Calculated properties

alpha-quartz SiO2, pair made of substitutional B on the Si site and substitutional C on the O site, most stable geometry for each charge state | DD-r2SCAN (remark: the supercell may bias an open shell's anisotropy; not checked against measurements) | dΔE_f/dε for (001) in-plane biaxial strain (positive in tension), q = -1, ε_F = 0 at the VBM -4 meV/% | strain derivative of the defect formation energy for uniaxial stress along [100] (tensile strain positive), charge state -1, E_F at the VBM, minimum over defect orientations -23 meV/% | max. dE_f/dε over orientations (uniaxial stress ∥ [100], tensile ε > 0, q = -1, E_F = E_VBM) 21 meV/%
monoclinic HfO2, pair made of substitutional Al on the Hf site and the Li interstitial, most stable geometry for each charge state | DD-r2SCAN (remark: the supercell may bias an open shell's anisotropy; not checked against measurements) | dΔE_f/dε for (001) in-plane biaxial strain (positive in tension), q = +1, ε_F = 0 at the VBM 132 meV/% | dE_f/dε (uniaxial stress ∥ [100], tensile ε > 0, q = +1, E_F = E_VBM) 59 meV/%
theta-Al2O3 (C2/m), F on O's site next to a vacancy of Al, in its lowest form at each charge | HSE06 (remark: the supercell may bias an open shell's anisotropy; not checked against measurements) | strain derivative of the formation energy in charge state 0 under tensile biaxial strain in the (001) plane 110 meV/% | slope of defect formation energy vs. axial tensile strain, uniaxial stress in the [100] direction, q = 0 -30 meV/%
InGaZnO4 (P2/m, monoclinic), Zn on the Ga site, ordered cations, ground-state configuration in each charge state | DD-r2SCAN (remark: the supercell may bias an open shell's anisotropy; not checked against measurements) | strain derivative of the formation energy in charge state 0 under tensile biaxial strain in the (001) plane -39 meV/% | slope of defect formation energy vs. axial tensile strain, uniaxial stress in the [100] direction, q = 0 -14 meV/%